DFT results

A sheet of MnPSeS2 was studied in SevenNet-l3i5 (machine-learned potential) (remark: not the ground state; doubtful: the cell and its end members may not have kept one structure), where its mixing enthalpy ΔH_mix with respect to MnPSe3 and MnPS3 in the same 2D structure equals 6.381 meV per atom.